ordered PbSe0.8Te0.2 [#166], at 2 GPa / GFN1-xTB (tight binding) (remark: without LO-TO splitting) / highest optical phonon frequency at Γ: 195 cm^-1
NbRuCo2 [P4/mmm] / PET-MAD-S 1.6 (machine-learned potential) (remark: without LO-TO splitting) / highest optical phonon frequency at Γ: 251 cm^-1
CdZn3W4O16 [P2] / PET-OMAD-S+D3(BJ) (machine-learned potential) (remark: without LO-TO splitting) / highest optical phonon frequency at Γ: 885 cm^-1
Al3 La4 Ni1 [#25] / r²SCAN (remark: without LO-TO splitting) / highest optical phonon frequency at Γ: 333 cm^-1
Ba1 Mn1 O2 [#63] / r²SCAN (remark: without LO-TO splitting) / highest optical phonon frequency at Γ: 538 cm^-1
Ag1 Cl6 Li1 Pb2 [#146] / MACE-MPA-0 (machine-learned potential) (remark: without LO-TO splitting) / highest optical phonon frequency at Γ: 220 cm^-1
Ba1 P2 Pd1 [#63] / PET-MAD-S 1.6 (machine-learned potential) (remark: without LO-TO splitting) / highest optical phonon frequency at Γ: 274 cm^-1
magnesium indium telluride [#111] / BLYP (remark: without LO-TO splitting) / highest optical phonon frequency at Γ: 230 cm^-1
F6 Sr1 Zn2 [#162], -2% uniaxial strain along [1-100] / GGA-PBEsol (remark: without LO-TO splitting) / highest optical phonon frequency at Γ: 441 cm^-1
HfSSe [C2/m] / r2SCAN+rVV10 (remark: without LO-TO splitting) / highest optical phonon frequency at Γ: 314 cm^-1
Mo3Co3Al2 [R32], at 8 GPa / PET-OMat-S (machine-learned potential) (remark: without LO-TO splitting) / highest optical phonon frequency at Γ: 345 cm^-1
Be2 Cd2 S3 Se1 [#38] / GGA-PBEsol (remark: without LO-TO splitting) / highest optical phonon frequency at Γ: 531 cm^-1